Task: estimate the r2SCAN+rVV10 result for ordered W$_{0.75}$Mo$_{0.25}$Se$_{1.5}$S$_{0.5}$ (P3m1, no. 156) (at 300 K).
Answer: lattice thermal conductivity within one 100 nm grain (a) 26 W/(m K), lattice thermal conductivity within one 100 nm grain (b) 26 W/(m K) and lattice thermal conductivity within one 100 nm grain (c) 0.35 W/(m K)

Q: What does r²SCAN give for La$_{2}$ScSbO$_{7}$ (Imma, no. 74) (at 600 K)?
A: The lattice thermal conductivity within one 100 nm grain (a) is 1.6 W/(m K), the lattice thermal conductivity within one 100 nm grain (b) is 1.9 W/(m K) and the lattice thermal conductivity within one 100 nm grain (c) is 1.6 W/(m K).

Q: What does r²SCAN give for Y$_{2}$CuInS$_{4}$ (Cmcm, no. 63) (at 300 K)?
A: The lattice thermal conductivity within one 100 nm grain (a) is 1.4 W/(m K), the lattice thermal conductivity within one 100 nm grain (b) is 0.55 W/(m K) and the lattice thermal conductivity within one 100 nm grain (c) is 0.88 W/(m K).

Q: What does r2SCAN+U give for lanthanum chromium borate (R32, no. 155) (at 300 K)?
A: The lattice thermal conductivity within one 100 nm grain (a) is 6.4 W/(m K), the lattice thermal conductivity within one 100 nm grain (b) is 6.4 W/(m K) and the lattice thermal conductivity within one 100 nm grain (c) is 5.8 W/(m K).

Task: estimate the r2SCAN+rVV10 result for Rb2S2 (Immm) (at 300 K).
Answer: lattice thermal conductivity within one 100 nm grain (a) 2.6 W/(m K), lattice thermal conductivity within one 100 nm grain (b) 1.1 W/(m K) and lattice thermal conductivity within one 100 nm grain (c) 1.3 W/(m K)

Task: estimate the r2SCAN+rVV10 result for Ba$_{3}$PtSe$_{2}$ (Immm, no. 71) (at 600 K).
Answer: lattice thermal conductivity within one 100 nm grain (a) 1.3 W/(m K), lattice thermal conductivity within one 100 nm grain (b) 1.6 W/(m K) and lattice thermal conductivity within one 100 nm grain (c) 1.2 W/(m K)

Task: estimate the r²SCAN result for CaGaO(BO$_{3}$) (Ccc2, no. 37) (at 600 K).
Answer: lattice thermal conductivity within one 100 nm grain (a) 1.6 W/(m K), lattice thermal conductivity within one 100 nm grain (b) 1.4 W/(m K) and lattice thermal conductivity within one 100 nm grain (c) 2.0 W/(m K)

Task: estimate the r²SCAN result for BiScIrO$_{6}$ (P$\bar{3}$1c, no. 163) (at 600 K).
Answer: lattice thermal conductivity within one 100 nm grain (a) 1.4 W/(m K), lattice thermal conductivity within one 100 nm grain (b) 1.4 W/(m K) and lattice thermal conductivity within one 100 nm grain (c) 1.3 W/(m K)

Q: What does r²SCAN give for Sr$_{3}$Mg$_{2}$Cu$_{2}$P$_{4}$ (P$\bar{3}$m1, no. 164) (at 600 K)?
A: The lattice thermal conductivity within one 100 nm grain (a) is 2.0 W/(m K), the lattice thermal conductivity within one 100 nm grain (b) is 2.0 W/(m K) and the lattice thermal conductivity within one 100 nm grain (c) is 1.2 W/(m K).

Q: What does r²SCAN give for Sr2Mg(BO3)2 (C2/m) (at 600 K)?
A: The lattice thermal conductivity within one 100 nm grain (a) is 2.3 W/(m K), the lattice thermal conductivity within one 100 nm grain (b) is 2.4 W/(m K) and the lattice thermal conductivity within one 100 nm grain (c) is 1.8 W/(m K).

Task: estimate the r2SCAN+U result for Ni$_{2}$FeTaO$_{6}$ (R3, no. 146) (at 300 K).
Answer: lattice thermal conductivity within one 100 nm grain (a) 4.7 W/(m K), lattice thermal conductivity within one 100 nm grain (b) 4.7 W/(m K) and lattice thermal conductivity within one 100 nm grain (c) 4.6 W/(m K)

Q: What does r²SCAN give for AgWSbO6 (P-31c) (at 300 K)?
A: The lattice thermal conductivity within one 100 nm grain (a) is 2.5 W/(m K), the lattice thermal conductivity within one 100 nm grain (b) is 2.5 W/(m K) and the lattice thermal conductivity within one 100 nm grain (c) is 0.74 W/(m K).